First-principles data

At the r2SCAN+rVV10 level, AgIn3Se5 [Cm] shows a G of 13 GPa and a Young's modulus (Y) of 36 GPa.

At the r2SCAN+U+rVV10 level, orthorhombic Cu$_{2}$In$_{2}$O$_{5}$ [Pna2$_{1}$, orthorhombic] shows a G of 59 GPa and a Young's modulus (Y) of 156 GPa.